Calculated properties

| Crystal | System | Theory | Remark | Core-level O 1s binding energy (from the vacuum level of the adsorbate-free surface, calibrated to one measured line) [eV] | Core-level O 1s binding-energy shift (relative to the substrate's own line) [eV] |
|---|---|---|---|---|---|
| α-cristobalite SiO$_2$(101) slab with single (Q3) silanols at a coverage of 4.9 nm⁻² | surface O atom (bonded to H and Si, and to Ta of the adsorbate; donating an H bond to O; 0.2 Å below the adsorbate-free surface's top heavy atom) beside intact adsorbed TaCl5, at a coverage of 0.61/nm² | HSE06 ΔSCF on r²SCAN+rVV10 geometries | its lab check passed, but had no case like this | 539.22 | 1.27 |